Computed values

| compound | case | theory | remark | ΔM_spin of the FM slab upon adsorption [μB per molecule] |
|---|---|---|---|---|
| bare Co(0001) | ordered monolayer of the carboxylic acid C7H6O2 (R-COOH → RCOO* + ½ H2, R = phenyl), 3.17 molecules per nm², 1 per cell | optB88-vdW on rev-vdW-DF2 geometries | not checked against measurements; uncertain by about 0.2 μB | -0.1 |